With transition-state theory on r2SCAN+rVV10, we obtain for the reaction aniline → NHPh* + H* (by N-H scission, opening one of the surface's Si-Ge bonds) on Si0.5Ge0.5(100), with OH on each dimer's Si and H on its Ge, on alternate sides of the row (at a gas pressure of 10 Pa, in a 1.22 nm² simulation cell) (remark: this method missed its lab check on sticking probabilities; a higher saddle may lie on the way; one random arrangement of the alloy; the product can fall back, so it assumes a further step that takes 1 s) a log10 of the net rate per site in s⁻¹ at 150 °C, for this reaction in the absence of competing ones of -4.7, a log10 of the net rate per site in s⁻¹ at 250 °C, for this reaction in the absence of competing ones of -5.3, a log10 of the net rate per site in s⁻¹ at 350 °C, for this reaction in the absence of competing ones of -6.6 and a log10 of the net rate per site in s⁻¹ at 450 °C, for this reaction in the absence of competing ones of -7.6.

Calculations on the reaction Ru(tmm)(CO)3 → Ru(tmm)(CO)2* + CO (Ru(tmm)(CO)3 = tricarbonyl(trimethylenemethane)ruthenium) at a full inhibitor layer of bis(dimethylamino)dimethylsilane (bound by SiMe2(NMe2)2 + H* → SiC4H12N* + C2H7N; 2.0 per nm²), less one molecule per cell, on β-Si3N4(0001) slab carrying 6.0 OH and 6.0 NH surface groups per nm² (at a gas pressure of 10 Pa, in a 1.50 nm² simulation cell) with transition-state theory on optB88-vdW//r2SCAN+rVV10 (remark: not checked against measurements; the reference layer relaxed to a lower form; the slab has a lower form; with estimated vibrations) yield a log10 of the net rate per site in s⁻¹ at 150 °C, for this reaction in the absence of competing ones of -8.8, a log10 of the net rate per site in s⁻¹ at 250 °C, for this reaction in the absence of competing ones of -7.1 and a log10 of the net rate per site in s⁻¹ at 350 °C, for this reaction in the absence of competing ones of -6.0.

With transition-state theory on ωB97M-V//r2SCAN+rVV10, we obtain for the reaction O-H* + HfCp(OMe)3 → O-Hf(OMe)3* + CpH (HfCp(OMe)3 = (cyclopentadienyl)trimethoxohafnium) on OH-terminated amorphous HfO2 (6.7 OH nm⁻²) (at a gas pressure of 10 Pa, in a 1.19 nm² simulation cell) (remark: r2SCAN+rVV10 missed its lab check on sticking probabilities; one patch of a glass that a learned potential made; with estimated vibrations) a log10 of the net rate per site in s⁻¹ at 150 °C, for this reaction in the absence of competing ones of -3.3, a log10 of the net rate per site in s⁻¹ at 250 °C, for this reaction in the absence of competing ones of 0.0, a log10 of the net rate per site in s⁻¹ at 350 °C, for this reaction in the absence of competing ones of 2.2 and a log10 of the net rate per site in s⁻¹ at 450 °C, for this reaction in the absence of competing ones of 3.1.

Calculations on the reaction [C4H12NSi]* + Ru(cymene)(chd) → [C4H12NSi]Ru(cymene)* + chd (Ru(cymene)(chd) = (1,3-cyclohexadiene)(p-cymene)ruthenium) at a full inhibitor layer of bis(dimethylamino)dimethylsilane (bound by SiMe2(NMe2)2 + H* → SiC4H12N* + C2H7N; 2.1 per nm²), less one molecule per cell, on OH-terminated amorphous SiO2 (4.1 OH nm⁻²) (at a gas pressure of 10 Pa, in a 1.45 nm² simulation cell) with transition-state theory on HSE06-D3(BJ)//r2SCAN+rVV10 (remark: not checked against measurements; from a constrained structure, not a true saddle; one patch of a glass that a learned potential made; other bonds change too; the reference layer relaxed to a lower form; the separated products may be too high; the slab has a lower form; the true top may be higher; with estimated vibrations) yield a log10 of the net rate per site in s⁻¹ at 150 °C, for this reaction in the absence of competing ones of -26.5, a log10 of the net rate per site in s⁻¹ at 250 °C, for this reaction in the absence of competing ones of -22.0 and a log10 of the net rate per site in s⁻¹ at 350 °C, for this reaction in the absence of competing ones of -19.0.

Calculations on the reaction O-H* + HfCp2Cl2 → O-Hf(C5H5)Cl2* + CpH (HfCp2Cl2 = dichlorobis(cyclopentadienyl)hafnium) on OH-terminated amorphous Al2O3 (7.2 OH nm⁻²) (at a gas pressure of 10 Pa, in a 1.11 nm² simulation cell) with transition-state theory on ωB97M-V//r2SCAN+rVV10 (remark: r2SCAN+rVV10 missed its lab check on sticking probabilities; one patch of a glass that a learned potential made; the slab has a lower form; with estimated vibrations) yield a log10 of the net rate per site in s⁻¹ at 150 °C, for this reaction in the absence of competing ones of -0.9, a log10 of the net rate per site in s⁻¹ at 250 °C, for this reaction in the absence of competing ones of 0.8, a log10 of the net rate per site in s⁻¹ at 350 °C, for this reaction in the absence of competing ones of 0.4 and a log10 of the net rate per site in s⁻¹ at 450 °C, for this reaction in the absence of competing ones of 0.0.

Calculations on the reaction Ru(tmm)(CO)3 → Ru(tmm)(CO)2* + CO* (Ru(tmm)(CO)3 = tricarbonyl(trimethylenemethane)ruthenium) at a full inhibitor layer of methanesulfonic acid (bound by MeSO3H → CH3SO3* + ½ H2; 5.4 per nm²) on bare copper(111) (at a gas pressure of 10 Pa, in a 1.48 nm² simulation cell) with transition-state theory on rev-vdW-DF2//r2SCAN+rVV10 (remark: not checked against measurements; a higher saddle may lie on the way; a surface atom is drawn up, over an unknown barrier; an unconfirmed saddle; the inhibitors move aside, over an unknown barrier; the product can fall back, so it assumes a further step that takes 1 s; the reference layer relaxed to a lower form; with estimated vibrations) yield a log10 of the net rate per site in s⁻¹ at 150 °C, for this reaction in the absence of competing ones of -28.5, a log10 of the net rate per site in s⁻¹ at 250 °C, for this reaction in the absence of competing ones of -25.6 and a log10 of the net rate per site in s⁻¹ at 350 °C, for this reaction in the absence of competing ones of -23.5.

Calculations on the reaction Ru(tmm)(CO)3 → C7H5O3Ru* + H* (by C-H scission; Ru(tmm)(CO)3 = tricarbonyl(trimethylenemethane)ruthenium) at a full inhibitor layer of ethanol (bound by EtOH → C2H5O* + ½ H2; 5.7 per nm²), less one molecule per cell, on bare ruthenium(0001) (at a gas pressure of 10 Pa, in a 1.57 nm² simulation cell) with transition-state theory on r2SCAN+rVV10 (remark: not checked against measurements; no path to this product was searched; the inhibitors move aside, over an unknown barrier; with estimated vibrations) yield a log10 of the net rate per site in s⁻¹ at 150 °C, for this reaction in the absence of competing ones of -3.2, a log10 of the net rate per site in s⁻¹ at 250 °C, for this reaction in the absence of competing ones of -2.8 and a log10 of the net rate per site in s⁻¹ at 350 °C, for this reaction in the absence of competing ones of -2.5.

With transition-state theory on optB88-vdW//r2SCAN+rVV10, we obtain for the reaction Hf(NMe2)4 → Hf(NMe2)3* + NMe2* (Hf(NMe2)4 = tetrakis(dimethylamido)hafnium) at a full inhibitor layer of HCOOH (bound by HCOOH → CHO2* + ½ H2; 7.4 per nm²), less one molecule per cell, on bare tungsten(110) (at a gas pressure of 10 Pa, in a 1.48 nm² simulation cell) (remark: not checked against measurements; the inhibitors move aside, over an unknown barrier; the product can fall back, so it assumes a further step that takes 1 s; with estimated vibrations) a log10 of the net rate per site in s⁻¹ at 150 °C, for this reaction in the absence of competing ones of -16.7, a log10 of the net rate per site in s⁻¹ at 250 °C, for this reaction in the absence of competing ones of -17.2 and a log10 of the net rate per site in s⁻¹ at 350 °C, for this reaction in the absence of competing ones of -17.6.

Calculations on the reaction IMe → C5H7N2* + H* (by C-H scission, with the H going to the surface's N; IMe = 1,3-dimethylimidazol-2-ylidene) on clean (100) surface of TiN (at a gas pressure of 10 Pa, in a 1.16 nm² simulation cell) with transition-state theory on r2SCAN+rVV10 (remark: this method missed its lab check on sticking probabilities; the product can fall back, so it assumes a further step that takes 1 s; with estimated vibrations) yield a log10 of the net rate per site in s⁻¹ at 150 °C, for this reaction in the absence of competing ones of -10.1, a log10 of the net rate per site in s⁻¹ at 250 °C, for this reaction in the absence of competing ones of -8.6, a log10 of the net rate per site in s⁻¹ at 350 °C, for this reaction in the absence of competing ones of -8.9 and a log10 of the net rate per site in s⁻¹ at 450 °C, for this reaction in the absence of competing ones of -9.7.